DFT results

We ran PBE on the lutetium iridium hydride LuIrH$_6$ (R$\bar{3}$m, no. 166) and found that its E$_{form}$ is -0.3 eV per atom.
We ran r2SCAN on the intermetallic LaMgIn (11$\bar{2}$1) surface (P$\bar{6}$2m, no. 189) and found that its surface energy σ is 0.9 J/m2.
We ran r2SCAN on TiOF (P4/mmm) and found that its density is 4.29 g/cm³, its E$_{coh}$ is 6.18 eV per atom and its D(E$_F$) is 0.382 per eV per atom. Measurements on TiOF (rutile, P42/mnm) find a density of 4.22 g/cm³ (X-ray density, X-ray cell).
When the cadmium nickel oxide Cd$_2$Ni$_3$O$_5$ (R$\bar{3}$m, no. 166) (start: HSE06) is calculated with spin-polarised G0W0@HSE06 (with PBEsol+U's spin-orbit coupling added), the HSE06+G0W0 band gap with spin-orbit coupling is 2.25 eV, the CBM spin splitting (G0W0+SOC, HSE06 starting point) is 0.10 eV and the energy of the lowest unoccupied d state above the CBM (G0W0 on HSE06, with SOC) is 2.96 eV.
We ran HSE06 on the cesium lutetium bismuth fluoride CsLuBiF$_7$ (Cmcm, no. 63) and found that its calculated energy gap is 6.7 eV.
We ran r2SCAN+U+rVV10 on the cesium manganese chloride Cs$_2$Mn$_3$Cl$_8$ (C2/m, no. 12) and found that its V/N is 30 A^3/atom.
When the barium copper telluride BaCu$_2$Te$_2$ (I4/mmm, no. 139) is calculated with HSE06, the calculated energy gap is 0.8 eV.
We ran r2SCAN on the cesium silver telluride Cs$_3$AgTe$_2$ (R$\bar{3}$c, no. 167) and found that its density is 3.93 g/cm³ and its E$_{coh}$ is 2.58 eV per atom.
When TlInS$_2$-III (P6$_3$/mmc, no. 194) is calculated with r2SCAN+rVV10, the density is 6.71 g/cm³, the energy relative to competing phases is -30 meV/atom and the E$_{coh}$ is 3.50 eV per atom.
When Ge1 O6 Pd1 Te1 (C2, no. 5) is calculated with r2SCAN, the V/N is 12 A^3/atom.
We ran PBE+U on the bismuth vanadium oxide BiVO$_3$ (Cc, no. 9) and found that its E$_{form}$ is -2.0 eV per atom.
When cubic perovskite RbMgF$_3$ (Pm$\bar{3}$m, no. 221) is calculated with HSE06, the calculated energy gap is 9.5 eV.